When a neutral Te atom on Si's site in H-terminated Si(001)-(2×1) under +1.5% biaxial strain (surface cell area 2.44 nm²) is calculated with r2SCAN+rVV10, the average Te–host bond length in the topmost atomic layer is 2.72 Å, the mean Te–host bond length with Te one atomic layer below the topmost layer is 2.73 Å, the mean host–Te bond length for substitutional Te in the third atomic layer between the dimer rows is 2.73 Å, the mean bond length of Te to its host neighbors in the fourth layer, inter-row site is 2.73 Å, the mean bond length of Te to its host neighbors in the fourth layer below a dimer row is 2.62 Å and the mean Te-host bond distance (Te in the 6th atomic layer) is 2.69 Å.